Simulation summary

According to DLPNO-CCSD(T)/CBS//B3LYP-D4 plus ωB97M-V/SMD solvation, Si–N bond cleavage by HF2⁻ at SiF2-NH in the SiF2NH(SiH2NH) ring (silicon nitride cluster model) in aqueous solution (3 further explicit waters, etchant at 1 mol/L, associative path) (remark: this method missed its lab check; the change with temperature is unreliable; rough, as its top isn't a saddle; ωB97M-V's Si-N barriers are far below those from measured etch rates) has a log₁₀(k_TST/s⁻¹) per bond (80 °C, [etchant] = 1 M) of 7.1.